First-principles data

HSE06 hybrid DFT predicts that H at an interstitial site in SrTeO4 (Pbcn, #60) has a transition level (+1/-1) above Ev of 3.22 eV and a transition level (+1/-1) below Ec of 1.10 eV. r2SCAN meta-GGA gives the (001) surface of ThGeSe (I4/mmm) (ending in Se over Th) an outward displacement of the outermost Se atoms relative to the slab centre of 0.07 Å. HSE06 hybrid DFT predicts that interstitial P diffusion in TiO2 (P4_2/mnm, #136) (rutile, q = +5) (remark: In r2SCAN a form with the displaced host atom further from the guest, or the host further rearranged, lies up to 0.5 eV below the lowest compact form) has a migration energy (Em) parallel to [0 0 1] of 0.68 eV. r2SCAN meta-GGA predicts that the (100) surface of YAlO3 (Cmcm) (ending in 2 O over Y, from the bulk band edges) has an electron affinity of 1.13 eV. r2SCAN meta-GGA predicts that the (111) face of full-Heusler Co2TiGe (outermost layer half a layer of Ti, subsurface Co) has a magnetization integrated within the sphere around each topmost Co atom of 1.20 μ_B. r2SCAN meta-GGA predicts that the (010) face of Zr3NiO (Cmcm, #63) (outermost layer Zr, subsurface 2 Zr) has a work function φ of 3.98 eV. r2SCAN+rVV10 predicts that the (210) face of Ga4SbAs3 (P-43m, #215) (outermost layer half a layer of SbAs, subsurface Ga) has an outward displacement of the outermost As atoms relative to the slab centre of 0.04 Å and an outward displacement of the outermost Sb atoms relative to the slab centre of -0.02 Å. r2SCAN meta-GGA gives the (100) face of GdSnO (P4/nmm, #129) (outermost layer half a layer of GdSnO, subsurface GdSnO) a magnetization integrated within the sphere around each topmost Gd atom of 6.81 μ_B.